Crystal	Symmetry	Functional	Remark	Result
AuRh3Ti2	P2/m, No. 10	PBEsol	doubtful: the cell and its end members may not have kept one structure	energy of mixing from TiRh2 and TiAu2 in the Cmmm structure -26.23 meV/atom
Au7RhTi4	C2/m, No. 12	PBEsol	-	energy of mixing from TiRh2 and TiAu2 in the Cmmm structure 12.44 meV/atom; Poisson's ratio (Hill average) 0.377; longitudinal speed of sound in a polycrystal 4.027 km/s; transverse speed of sound in a polycrystal 1.790 km/s; elastic Debye temperature 237.2 K